First-principles data

gallium arsenide (GaAs), point defect Nᵢ, spin magnetic moments of 0 and 1 μB in charge states +1 and 0, respectively, metastable in charge state +1 | DFT-r2SCAN (remark: one charge would lose its carrier to a band; such barriers missed their lab check, and real ones can be far lower) | electron capture barrier Eb (classical, CCD, initial charge state q = +1): 2.27 eV | classical hole-capture energy barrier from the crossing of the configuration-coordinate curves, initial charge 0: 0.11 eV | Marcus hole-capture barrier, q = 0: 0.11 eV
α-quartz silica, V_O–V_O pair, spin magnetic moments of 1 and 0 μB in charge states +1 and 0, respectively, metastable in charge state 0 | DD-r²SCAN (remark: one charge is never the lowest (negative U)) | offset ΔQ of the potential energy curve minima for charge states +1 and 0: 2.29 amu^½ Å | largest atom displacement on changing charge state, +1/0: 0.35 angstrom
Ge4Se3S (space group P-1), Rh on Ge's site, an ordered alloy, on the 2i site with 1 S + 2 Se neighbours at a mean 2.53 Å | DD-RSH-CAM (remark: a lower state may be missing) | ZPL position for hole capture by a center of charge -1: 0.78 eV | lattice relaxation energy for hole capture by the -1 charge state: 0.28 eV | mean phonon energy Eph for capture of a hole by the -1 charge state: 18 meV | lower bound on the Huang–Rhys factor S for hole capture in charge state -1: 15.7 | classical energy barrier for hole capture by multiphonon emission at charge -1: 0.23 eV | vertical emission energy for radiative hole capture by the -1 state: 0.50 eV
zirconium silicate (ZrSiO₄) (space group #141), La_Zr–V_O pair, global-minimum configuration found for each charge state | DD-r²SCAN (remark: not checked against measurements) | algebraically smallest eigenvalue of Pij, the elastic dipole tensor, in the -1 charge state with EF at the valence-band edge (positive if the crystal expands): 13.2 eV | P2 (principal elastic dipole components ordered P1 ≤ P2 ≤ P3, positive = expansive), q = -1, EF = E_VBM: 20.3 eV | highest principal component of the elastic dipole tensor, P_max (charge state -1, Fermi level at the valence band maximum, positive for expansion of the host): 21.4 eV
amorphous In-Ga-Zn oxide (In:Ga:Zn = 1:4:1), Ga atom (bonded to 5 O; 2.55 Å from the defect) at interstitial H (charge +1; as a hydroxyl; nearest metals Zn at 2.5 Å, Ga at 2.5 Å, Ga at 2.6 Å, Zn at 2.6 Å and Ga at 2.7 Å) | HSE06 on r²SCAN geometries (remark: such values missed their lab check; a learned potential made the glass) | ⁷¹Ga QCC (C_Q): -15.1 MHz
Lu-substituted polar orthorhombic HfO₂ with Lu on 6.25% of cation sites and 1.56% of the O sites vacant to compensate it, coherent with the (001) plane of the polar phase at -2% biaxial strain, in its own most stable orientation, one SQS supercell (Hf₃₀Lu₂O₆₃) | r²SCAN+rVV10 | volume per cation: 33.27 Å^3 | mean in-plane stress (tensile positive): -1.2 GPa
indium phosphide (InP), P_In–S_P pair, charge +1, C3v symmetry, local vibrational mode: the 3rd highest of 6 found about its light atoms, 2-fold degenerate, in a phonon gap | HSE06 at r²SCAN's lattice (remark: its lab check passed, but had no case like this; further local modes may be missing) | vibrational wavenumber in the harmonic approximation using a cell with 64 sites and a single k point: 286 1/cm
β-gallium oxide, F_O–Li_Ga pair, charge +2, spin 3/2, on the Ga site with 4 O at a mean 1.84 Å and the O site with 4 Ga at a mean 2.01 Å, about Cs symmetry, nucleus: F with 1 Li at 1.79 Å and 1 Ga at 2.10 Å, part of the defect, 3.24 Å from the atom with the most spin | DFT-HSE06 (remark: the ground state is unsure; in a test radical the isotropic part was over 25% off the all-electron value) | smallest-magnitude principal value of the ¹⁹F hyperfine tensor: -0.60 MHz | principal value of A(¹⁹F) with the second-largest magnitude: -6.34 MHz | ¹⁹F hyperfine A-tensor eigenvalue with the largest absolute value: -6.56 MHz | AFC^core(¹⁹F): -0.27 MHz
MgZnSe2 (space group P-4m2), Sb on Se's site, an ordered alloy | DFT-HSE06 | Sb–Zn nearest-neighbour bond length for charge 0: 2.56 angstrom | off-centre displacement of the Sb atom at charge 0: 0.11 angstrom
Ir(111)-(2×2) with 0.25 ML of O in fcc sites, surface O atom (bonded to Ir, and to C of the adsorbate; 0.9 Å above the adsorbate-free surface's top heavy atom) beside intact adsorbed CF3, areal coverage of 0.98 per square nanometer | r²SCAN+rVV10 (remark: a bond of the surface opens) | d_O-Ir: 2.08 angstrom | O–C bond length to the adsorbate: 1.27 angstrom
the product complex of the gas-phase protolysis MoCl4F + HF → MoCl3F2 + HCl, doublet | PW6B95-D3(BJ)//ωB97X-D3(BJ) (remark: not checked against measurements) | relative enthalpy ΔH at 298 K (isolated reactants taken as zero): -28.3 kJ mol⁻¹
ion-pair production in the gas phase (e + ZrCl₃(O₂CH) → ZrCl₂(O₂CH)⁺ + Cl⁻ + e) | CCSD(T)//ωB97X-D3(BJ) (remark: not checked against measurements) | thermochemical threshold at 0 K: 8.25 eV